| Compound | Symmetry | Method | Remark | Longitudinal wave velocity of the polycrystalline aggregate [km/s] | Polycrystalline shear wave velocity [km/s] | Debye temperature Θ_D from the average sound velocity [K] |
|---|---|---|---|---|---|---|
| V3CrW2 | Amm2 | PBEsol | - | 5.381 | 2.398 | 338.5 |
| CaPdCu | Imma | PBEsol | - | 4.677 | 2.441 | 314.6 |
| TiTaMoAl | F-43m | PBEsol | - | 5.289 | 2.433 | 323.9 |
| InNiSb | F-43m | MACE-MPA-0 (machine-learned potential) | - | 3.742 | 1.889 | 229.0 |
| Al3PAs2 | Imm2 | PBEsol | - | 6.347 | 3.554 | 419.9 |
| ordered HfSi0.5Ge0.5 | Pmn2_1 | HSE06 | - | 4.968 | 2.855 | 363.1 |
| InAl2P3 | Imm2 | PBEsol | - | 6.379 | 3.516 | 416.7 |
| Y2PdAg | Fm-3m | MACE-MPA-0 (machine-learned potential) | - | 3.937 | 2.013 | 235.9 |
| Ta2WRu3 | Amm2 | PBEsol | - | 5.075 | 2.401 | 324.3 |
| Zr3SnH | Pm-3m | MACE-MPA-0 (machine-learned potential) | doubtful: the cell is unstable against strain in DFT | 5.101 | 2.423 | 310.5 |
| NbIrPb | F-43m | PET-OMAD-S (machine-learned potential) | - | 4.110 | 1.769 | 217.4 |
| L12 Ni3Pd | - | MACE-MPA-0 (machine-learned potential) | - | 5.676 | 3.026 | 438.1 |